compound  case  theory  remark  result
non-crystalline Si3N4 with 4.3 surface NH2 and 4.3 surface NH per square nanometer  MoO2Cl2 adsorbed on a full inhibitor layer of acetic acid (bound by AcOH + NH2* → C2H3O2* + NH3; 4.3 per nm²), less one molecule per cell,, 1.16 nm² supercell, gas pressure 10 Pa  transition-state theory on HSE06-D3(BJ)//r2SCAN+rVV10  not checked against measurements; one patch of a glass that a learned potential made; the slab has a lower form; with estimated vibrations  log10 θ_eq of the intact molecule at 400 °C, neglecting reactions -3.0
amorphous SiO2 surface bearing 4.1 OH groups per nm²  tricarbonyl(trimethylenemethane)ruthenium adsorbed on a full inhibitor layer of benzotriazole (bound by benzotriazole + OH* → C6H4N3* + H2O; 2.1 per nm²), 1.45 nm² supercell, gas pressure 10 Pa  transition-state theory on rev-vdW-DF2//r2SCAN+rVV10  not checked against measurements; one patch of a glass that a learned potential made; the slab has a lower form; with estimated vibrations  log10 θ_eq of the intact molecule at 250 °C, neglecting reactions -7.6
bare Ru(0001) slab  ethanol adsorbed, 1.01 nm² supercell, gas pressure 10 Pa  transition-state theory on rev-vdW-DF2//r2SCAN+rVV10  this method missed its lab check on desorption  log10 θ_eq of the intact molecule at 250 °C, neglecting reactions -4.8
clean (100) surface of TiN  bis(cyclopentadienyl)ruthenium adsorbed on a full inhibitor layer of butanethiol (bound by BuSH → C4H9S* + ½ H2; 5.6 per nm²), less one molecule per cell,, 1.78 nm² supercell, gas pressure 10 Pa  transition-state theory on optB88-vdW//r2SCAN+rVV10  not checked against measurements; the reference layer relaxed to a lower form; with estimated vibrations  log10 θ_eq of the intact molecule at 250 °C, neglecting reactions -6.8
bare W(110)  tetrakis(dimethylamido)zirconium adsorbed on a full inhibitor layer of butanethiol (bound by BuSH → C4H9* + S* + ½ H2; 2.7 per nm²), 1.48 nm² cell, gas at 10 Pa  transition-state theory on optB88-vdW//r2SCAN+rVV10  not checked against measurements; with estimated vibrations  log10 θ_eq of the intact molecule at 250 °C, neglecting reactions -6.6
amorphous HfO2 with 6.7 OH per nm²  Mo(C6H6)2 adsorbed, 1.19 nm² cell, gas at 10 Pa  transition-state theory on rev-vdW-DF2//r2SCAN+rVV10  not checked against measurements; a structure isn't fully relaxed; one patch of a glass that a learned potential made  log10 θ_eq of the intact molecule at 250 °C, neglecting reactions -4.3
bare Cu(111) slab  tetrakis(dimethylamido)hafnium adsorbed on a full inhibitor layer of 1-hexyne (bound by BuCCH → C6H9* + ½ H2; 6.1 per nm²), 1.48 nm² supercell, gas pressure 10 Pa  transition-state theory on optB88-vdW//r2SCAN+rVV10  not checked against measurements; with estimated vibrations  log10 θ_eq of the intact molecule at 250 °C, neglecting reactions -9.9
amorphous Al2O3 surface bearing 7.2 OH groups per nm²  WOCl4 adsorbed, 1.11 nm² supercell, gas pressure 10 Pa  transition-state theory on rev-vdW-DF2//r2SCAN+rVV10  not checked against measurements; includes a surface proton's move; one patch of a glass that a learned potential made; the slab has a lower form  log10 θ_eq of the intact molecule at 250 °C, neglecting reactions -1.3